Formula & Space group & System & Method & Atomic volume [Å3/atom] \\
\hline
orthorhombic LiOsWO6 & Pbcn & - & r2SCAN & 11 \\
cubic Pb2VCl6 & Fm-3m & - & PBE & 24 \\
orthorhombic gadolinium oxyhydride (GdHO) & Pnma & - & PBE & 13 \\
LaPt2Si2 & P4/nmm & no spin & r2SCAN & 18 \\